First-principles data

PdCd in Pmma, No. 51 was studied in LDA (VWN), where its mean density of states in a window of roughly ±0.4 eV centred on EF equals 0.325 states/eV per atom.
Within PET-MAD-S 1.6 (machine-learned potential), AgHgSc2Au4Si4 in Imm2, No. 44 is found to have a polycrystalline shear modulus in the Voigt-Reuss-Hill approximation of 32.94 GPa, a polycrystalline Young's modulus (Hill) of 88.69 GPa, a max. Γ phonon freq. (computed cell) of 363.3 cm-1, a formation energy referenced to the P-6m2 phases of HgScAu2Si2 and AgScAu2Si2 of 3.897 meV/atom, a ν (Hill average) of 0.346 and a longitudinal sound velocity vl (polycrystalline) of 3.731 km s⁻¹.
Sn4GeTe5 in I4, No. 79 was studied in SevenNet-l3i5 (machine-learned potential), where its mean atomic volume equals 32.2 Å³ per atom.
MgAgZn4Al6 in C2/m, No. 12 was studied in PBEsol, where its mean density of states in a window of roughly ±0.4 eV centred on EF equals 0.320 states/eV per atom, its polycrystalline shear modulus in the Voigt-Reuss-Hill approximation equals 18.83 GPa, its polycrystalline Young's modulus (Hill) equals 52.45 GPa, its max. Γ phonon freq. (computed cell) equals 343.3 cm-1, its formation energy referenced to the Cmmm phases of MgZn2Al3 and AgZn2Al3 equals 0.471 meV/atom and its ν (Hill average) equals 0.393.
TiBiS2 in P-6m2, No. 187 was studied in PET-OMat-S (machine-learned potential), where its lowest ω_opt(Γ) (< 0 if imaginary) equals 45.08 cm-1.
Within MGGAC, MgHg3O4 in I4/mmm, No. 139 is found to have a mean density of states in a window of roughly ±0.2 eV centred on EF of 0.072 states/eV per atom.
ZrRhAuZn in I-4m2, No. 119 was studied in PBEsol, where its bulk modulus B equals 175 GPa.
Within PBEsol+DMFT, ScHfMo4 in F-43m (at 10 GPa) is found to have a calculated band gap of 0.00 eV.
Al3PAsSb in P3m1, No. 156 was studied in PET-MAD-S 1.6 (machine-learned potential), where its lowest ω_opt(Γ) (< 0 if imaginary) equals 59.14 cm-1, its orientation-averaged phonon thermal conductivity at 300 K equals 31.39 W m-1 K-1, its lattice contribution to the thermal conductivity normal to the c axis at 300 K equals 36.48 W m-1 K-1, its lattice thermal conductivity parallel to c (300 K) equals 21.21 W m-1 K-1 and its mean phonon thermal conductivity κph at 300 K, excluding phonon-isotope scattering equals 31.70 W m-1 K-1.
Li2MgCdSb2 in P-4m2, No. 115 was studied in revPBE0, where its calculated band gap equals 2.32 eV.
Zr4AlGe in I422, No. 97 was studied in HSE06, where its lowest ω_opt(Γ) (< 0 if imaginary) equals 110.5 cm-1.
Within HISS+SOC, NbWS4 in P2/m, No. 10 is found to have a calculated band gap of 0.00 eV.
Within rev-vdW-DF2, RbNa2BN2 in I4/mmm, No. 139 is found to have a lowest ω_opt(Γ) (< 0 if imaginary) of 80.98 cm-1.
Si6CSn2Ge3 in C2, No. 5 (+0.8% biaxial strain in the (001) plane) was studied in r2SCAN, where its mean atomic volume equals 20.9 Å³ per atom.
ZrAl2 in P6/mmm, No. 191 (-3% uniaxial strain along [1-100]) was studied in r2SCAN (remark: doubtful), where its strain-induced change in total energy equals 10.02 meV/atom.
Cd4SbAsI2 in I-4 was studied in LDA, where its electron effective mass equals 0.06 m_0.
LiCd2Ti6C3 in Cm, No. 8 was studied in PBEsol, where its mean atomic volume equals 14.5 Å³ per atom.
GaAl2PAs2 in Imm2, No. 44 was studied in PBEsol, where its density equals 3.843 g/cc, its average nearest-neighbour interatomic distance equals 2.396 Å, its unit-cell edge length a equals 3.959 Å, its lattice parameter b equals 11.88 Å, its c equals 5.597 Å and its mean As-site bond distance (CN = 4) equals 2.448 Å.
Al5N2As3 in R3m, No. 160 was studied in rev-vdW-DF2, where its calculated band gap equals 0.00 eV.
Within PBEsol, Pd2CuZn5 in I4/mmm, No. 139 is found to have a lowest ω_opt(Γ) (< 0 if imaginary) of 36.90 cm-1, a phonon-limited basal-plane resistivity at 300 K of 8.136 μΩ-cm, a phonon-induced electrical resistivity in the c direction at 300 K of 7.396 μΩ-cm, a λe-ph of 0.378 and an average distance an electron travels between collisions at 300 K of 11.22 nm.
FeCoAl2 in Fm-3m was studied in PET-OMAD-S (machine-learned potential), where its longitudinal sound velocity vl (polycrystalline) equals 7.401 km s⁻¹, its isotropic aggregate VS equals 4.337 km s⁻¹ and its Debye temperature from elastic constants equals 637.8 K.
Within HSE06, Ga2AlAs3 in P3m1, No. 156 is found to have a calculated band gap of 1.48 eV.
Sr4SnP in P4/mmm was studied in LDA, where its mean density of states in a window of roughly ±0.2 eV centred on EF equals 0.451 states/eV per atom.
Within r2SCAN, Cd2HgZnTe4 in P-4m2 is found to have a reciprocal of the direction-averaged inverse hole effective mass of 0.156 m_0.